Task: estimate the r²SCAN+rVV10 result for LiSn2Te3 [P4/mmm, No. 123].
Answer: shear modulus G 18 GPa and Young's modulus 47 GPa

Q: What does r2SCAN give for CeRu2P2 [I4/mmm]?
A: The enthalpy of formation is -1.11 eV atom⁻¹.